Simulation summary

HfCrAgS₄ (space group #74) by r2SCAN => theoretical density 5.43 g/cc, energy above the convex hull of competing phases 3 meV/atom, atomisation energy per atom 4.70 eV per atom
La₅TlSe₈ (space group #82), point defect V_La[0] by r2SCAN+rVV10 => vacancy-induced change in total magnetic moment 0.00 μ_B
GaMnGe (space group #129) by r2SCAN => theoretical density 6.75 g/cc, energy above the convex hull of competing phases 41 meV/atom, atomisation energy per atom 3.43 eV per atom, N(EF) 0.43 per eV per atom
V2WRe (space group Fm-3m), (210) surface by r2SCAN => work function Φ 4.25 eV
paratellurite (TeO₂) by HSE06 => theoretical energy band gap 4.15 eV; vs observed: optical gap 3.5 eV
CuNiCe (space group #12) by r2SCAN (remark: the magnetic order is undecided) => largest site-resolved magnetic moment 0.61 μ_B, saturation magnetisation μ_0M_s 0.00 T, absolute value of the spin polarization at EF 0.00 %, energy by which FM order is favored over the best competing order -1 meV per magnetic atom
AlAu₃Sc₄ (space group #166) by r2SCAN+rVV10 (remark: with spin-orbit coupling) => energy above the convex hull of competing phases 34 meV/atom
ordered Mg₀.₅Hg₀.₅Se (space group #115) by r2SCAN+rVV10, without spin-orbit coupling, averaged at 300 K, over all directions => average effective mass of holes 0.85 m0
BaBe2Si2O7 (space group Pmn21) by r2SCAN+U, at the ground state's structure => estimated EC − E_5d(Ce³⁺) 2.58 eV
GdCaO₂(101̄4) (space group #166) by r2SCAN+rVV10 => surface formation energy 0.96 J/m2
MgCd4Te5 (space group P3m1) by r2SCAN+rVV10 => elastic shear modulus 13 GPa, modulus of elasticity 35 GPa
V₈O₁₅ (space group #2), element: V by PBEsol+U+V (U and V by linear response) => DFT+U+V bandgap Eg (PBEsol functional) 1.89 eV
chalcopyrite CdSiAs₂ (space group #122) by PBEsol => elastic shear modulus 32 GPa, modulus of elasticity 84 GPa
Ga₈In₇VSb₁₆ (space group #121) by r2SCAN+rVV10 => magnetization M 0.00 μB/atom
BaGe₂P₂ (space group #105) by r2SCAN => E_f -0.63 eV per atom
ilmenite-type LiTaO3 (space group R-3) by r2SCAN+U => theoretical smallest direct gap 5.03 eV; vs observed: LiTaO3 (R3c): smallest direct gap 4.9 eV (298 K)
AlTh₂(211) (space group #140) by r2SCAN => work function Φ 3.48 eV
RuNiYGe₂ (space group #119) by r2SCAN => theoretical density 7.84 g/cc, energy above the convex hull of competing phases 26 meV/atom, atomisation energy per atom 5.25 eV per atom, N(EF) 0.45 per eV per atom
Fe2MoO4 (space group Imma) by r2SCAN => E_f -1.60 eV per atom
Pt₂CoCr (space group #123), point defect V_Co[0] by r2SCAN => vacancy-induced change in total magnetic moment 1.64 μ_B
Sn₂AgLi₂(103) (space group #141) by r2SCAN+rVV10 => work function Φ 3.84 eV
feldspar-type Ga₂SrSi₂O₈ by r2SCAN => magnetization M 0.00 μB/atom
Ba15CaCu16O24 (space group Cm) by r2SCAN => bulk elastic modulus 52 GPa
maricite NaNiPO4 (space group Pnma) by r2SCAN+U => average volume per atom 10.5 Å³/atom